First-principles data

* cubic tungsten dinitride (space group #227): Meep, on r2SCAN with the gap of HSE06 flat-lens zone efficiency at λ = 532 nm 10 %
* triclinic Na₄Cu₂TiSnO₈ (space group #2): r2SCAN+U formation energy from the elements -1.91 eV atom⁻¹
* tetragonal CoNiBe₃ (space group #107): r2SCAN meta-GGA density ρ 5.70 g/cm3, energy relative to the most stable decomposition products 21 meV/atom, cohesive energy of the solid 4.46 eV atom⁻¹, density of states at the Fermi energy 0.21 per eV per atom
* cubic Cu₃Hf₂Nb₂O₁₂ (space group #201): r2SCAN+U computed Eg 2.03 eV